Calculated properties

With PET-MAD-S 1.6 (machine-learned potential), we obtain for RbCa2O6At in R-3, rhombohedral a shear modulus (Hill average) of 27.77 GPa, a Young's modulus (Hill average) of 71.80 GPa, an elastic constant C11 of 107.2 GPa, an elastic constant C12 of 48.50 GPa, an elastic constant C13 of 26.10 GPa and an elastic constant C33 of 106.0 GPa.